BiCuO2 (P21/m) by DFT-PBE => computed minimum direct energy gap 1.27 eV
AgFeCl3 (R3c, rhombohedral) by DFT-HSE06 => computed minimum direct energy gap 3.58 eV
BiO2 (C2/c) by DFT-PBE => computed minimum direct energy gap 1.04 eV; vs experiment: optical gap = 2.0 eV (monoclinic, powder, UV-Vis diffuse reflectance)
Tl2HfSnSe4 (C2/c, monoclinic) by DFT-HSE06 => computed minimum direct energy gap 1.87 eV
Cs2(OH)2·H2O (C2, monoclinic) by DFT-HSE06 => computed minimum direct energy gap 5.49 eV
KAuSe (Cmcm) by HSE06+D3 => computed minimum direct energy gap 3.10 eV, ρ 6.38 g/cm^3, energy above the convex hull of competing phases -30 meV atom⁻¹
Mn(SeH)2 (Fdd2) by DFT-HSE06 => computed minimum direct energy gap 3.80 eV
RbSc2O3F (P21/m) by r2SCAN+rVV10 => computed minimum direct energy gap 4.53 eV
RbYbO2 (R-3m, rhombohedral) by DFT-r2SCAN => computed minimum direct energy gap 0.90 eV
FrIF (P21/c, monoclinic) by DFT-HSE06 => computed minimum direct energy gap 3.06 eV
P2S6Br2 (C2) by r2SCAN+D4 => computed minimum direct energy gap 2.73 eV
RbAc2AsS2 (P-3m1, trigonal) by DFT-HSE06 => computed minimum direct energy gap 2.10 eV